binary-encounter-Bethe (BEB) theory on G0W0 levels//ωB97X-D3(BJ) gives gaseous c-C5F10 (name: decafluorocyclopentane) (remark: not checked against measurements) an electron-impact ionization rate coefficient (Maxwellian electrons, kT = 2 eV) of 3.5e-17 m³/s, an electron-impact ionization rate coefficient (Maxwellian electrons, kT = 3 eV) of 6.1e-16 m³/s, an electron-impact ionization rate coefficient (Maxwellian electrons, kT = 5 eV) of 7.6e-15 m³/s and an electron-impact ionization rate coefficient (Maxwellian electrons, kT = 10 eV) of 6.7e-14 m³/s.
DFT (PBEsol) gives the band of the antisymmetric N-H stretch of NH2 bonded to Si (the higher in wavenumber of 2 such; one mode per cell) at the reacting site before the step N-H* + Hf(NMe2)4 → N-Hf(NMe2)3* + HNMe2 on amorphous Si<sub>3</sub>N<sub>4</sub> surface terminated with 4.3 NH<sub>2</sub> and 4.3 NH groups per nm² (computational cell 1.2 nm² in area) (remark: one small patch, and a learned potential made the glass) a mean length of the stretching bonds of 1.022 Å.
RPBE gives NbN in Fm-3m (compression ∥ [110], all other σ<sub>ij</sub> = 0) (remark: in r2SCAN the structure is unstable, or nearly so, even before it's strained) a true compressive stress (at 0.8% compressive strain) of 1.77 GPa, a true compressive stress (at 2% compressive strain) of 5.02 GPa, a true compressive stress (at 4% compressive strain) of 11.0 GPa, a true compressive stress (at 5% compressive strain) of 13.3 GPa, a true compressive stress (at 6% compressive strain) of 15.2 GPa and a true compressive stress (at 6.5% compressive strain) of 15.3 GPa.
r2SCAN+rVV10 gives a free-standing (001) slab of monoclinic (P21/c) ZrO<sub>2</sub> with 6 cation layers (Al-doped on Zr sites in a 2×1 cell, 2 Al and 1 O vacancy per 54 Å² cell, bare, dopants in the outermost cation layer) (remark: not checked against measurements) a mean change on doping in the bond vectors of cation layer 1 (counted from the face near the dopants) of 0.49 Å, a mean change on doping in the bond vectors of cation layer 2 (counted from the face near the dopants) of 0.22 Å, a mean change on doping in the bond vectors of cation layer 3 (counted from the face near the dopants) of 0.06 Å, a mean change on doping in the bond vectors of cation layer 4 (counted from the face near the dopants) of 0.02 Å, a mean change on doping in the bond vectors of cation layer 5 (counted from the face near the dopants) of 0.01 Å and a mean change on doping in the bond vectors of cation layer 6 (counted from the face near the dopants) of 0.01 Å.
transition-state theory on rev-vdW-DF2//r2SCAN+rVV10 predicts that the reaction O-ZnCl* + H → O-Zn* + HCl (ligand's removal by a hydrogen atom; following O-H* + ZnCl2 → O-ZnCl* + HCl; the grafted Zn is bonded to one O and one OH of the surface) on alpha-cristobalite SiO<sub>2</sub> (101) surface, single silanol coverage 4.9 /nm² (slab model with a 1.63 nm² lateral cell) (remark: not checked against measurements) has a log10 of the rate of crossing the barrier in s⁻¹ (from the gas at 1 Torr, per free site, 100 °C) of 3.3, a log10 of the rate of crossing the barrier in s⁻¹ (from the gas at 1 Torr, per free site, 200 °C) of 3.8, a log10 of the rate of crossing the barrier in s⁻¹ (from the gas at 1 Torr, per free site, 300 °C) of 4.1 and a log10 of the rate of crossing the barrier in s⁻¹ (from the gas at 1 Torr, per free site, 400 °C) of 4.3.
PBEsol on r2SCAN geometries gives Ga on W's site in amorphous Ru46W28N26 (mean over sites) (remark: not checked against measurements; a learned potential made the glass; only 2 sites gave a value) a substitution energy (against bulk Ga and bulk W) of 0.88 eV.
ωB97M-V/SMD//B3LYP-D4 predicts that the combined attack of HF and H<sub>3</sub>O⁺ on a Sn(OH)F<sub>2</sub>-OSn(OH)<sub>3</sub> cluster representing SnO<sub>2</sub> with Sn–O bond rupture in aqueous medium (3 extra explicit H2O, [preassociated etchant] = 1 M, via initial coordination of the entering group to the metal) (remark: this method missed its lab check; the vibrations don't confirm a saddle; includes the metal's uptake of water; the metal may hold too few waters; forms with a further bridge, which can be much lower, were left out) has an electronic energy of the first transition state relative to the separated reactants (Sn-F forms and H transfer) of -192.0 kJ/mol.
one-shot HSE06 on r2SCAN+rVV10 orbitals and geometries gives the 6-cation-layer rutile (P42/mnm) TiO<sub>2</sub>(110) slab in vacuum (p(2×1), clean surfaces, 1 Si on Ti sites per 38 Å², dopants in the top cation layer) (remark: not checked against measurements) a solution energy (taking up α-cristobalite and giving off rutile TiO2) of 1.273 eV per Si.